## AgAlGeSe4 (space group I-4), Cl substituting for Se, 1 in 20
DFT-HSE06 results
calculated largest gap near EF: 1.091 eV
calculated energy separation between the highest filled and lowest empty states: 1.091 eV
net spin magnetization integrated over the cell: 1 μ_B
highest spin magnetic moment among all atomic sites: 0.245 μ_B
experiment: undoped AgAlGeSe4 (phase not stated): optical gap 2.02 eV (298 K)

## M-type GdTaO4 (space group C2/c, #15), aluminum-for-tantalum substitution (Al_Ta), site fraction 1/4
DFT-PBEsol results
calculated largest gap near EF: 3.028 eV
calculated energy separation between the highest filled and lowest empty states: 0.000 eV

## triclinic BaAg2SiSTe3 (space group P1, #1), oxygen-for-sulfur substitution (O_S), site fraction 1/4
HSEsol results
calculated largest gap near EF: 1.420 eV
calculated energy separation between the highest filled and lowest empty states: 1.420 eV

## rhombohedral K3WO3F3 (space group R3, #146), barium-for-potassium substitution (Ba_K) (site 2 of 3), site fraction 1/12
DFT-HSE06 results
calculated largest gap near EF: 5.398 eV
calculated energy separation between the highest filled and lowest empty states: 0.167 eV
net spin magnetization integrated over the cell: 1 μ_B
highest spin magnetic moment among all atomic sites: 0.247 μ_B
experiment: undoped K3WO3F3 (phase not stated): band gap 4.3 eV (single crystal, inter-band transition energy)